DFT results

LaTa3O9 (C2/m), +2% uniaxial strain along [010], other dimensions held by PBE0@PBE → calculated band gap E$_{g}$ 4.78 eV [experiment: unstrained LaTa3O9 (perovskite): band gap = 3.87 eV]
CaH$_{2}$GeO$_{4}$ (I-42d), under an applied pressure of 3 GPa by DFT (LDA) → calculated band gap E$_{g}$ 4.26 eV
germanium(II) sulfide (GeS) (P6$_{3}$/mmc) by HSE03 → calculated band gap E$_{g}$ 0.00 eV [experiment: GeS (Pnma): band gap = 1.65 eV]
InGa3P3As (Cm) by DFT (LDA) → calculated band gap E$_{g}$ 0.72 eV
LiSrGaP2 (I-4m2), +1% uniaxial strain along [110] by GW (G₀W₀@PBE) → calculated band gap E$_{g}$ 1.19 eV
Sc$_{2}$InAlN$_{4}$ (I-4m2), (100) in-plane biaxial strain of +0.8% by PBE0 → calculated band gap E$_{g}$ 3.29 eV
GeSSe, sheet, biaxially strained in plane by +3% by revPBE → calculated band gap E$_{g}$ 0.38 eV
Ga$_{2}$PAs (P3m1), +4.5% biaxial strain in (0001), no Poisson relaxation by HSE06@PBE → calculated band gap E$_{g}$ 0.92 eV [experiment: unstrained GaP0.5As0.5 (alloy, F-43m): band gap = 2.05 eV]
YLuSi$_{2}$O$_{7}$ (C2/c) by DFT-HSE06 → calculated band gap E$_{g}$ 6.55 eV
Ge4SSe7 (C2), +1.5% biaxial strain in the (010) plane by HSE06@PBE → calculated band gap E$_{g}$ 2.65 eV
CoIr$_{3}$Si$_{4}$ (Pm) by DFT-PBEsol → calculated band gap E$_{g}$ 0.00 eV
TiO2(B) (C2/m) by vdW-DF-cx → calculated band gap E$_{g}$ 2.80 eV [experiment: band gap = 3.0 eV (TiO2 (B), n-type)]